Calculated properties

Ga2GeTe (space group No. 122) | r²SCAN's bands fitted to HSE06's (with spin-orbit coupling) | band gap of the bands used, in HSE06 with spin-orbit coupling 0.83 eV
Cd6Mg5 (space group No. 65) | r2SCAN | calculated band gap 0.00 eV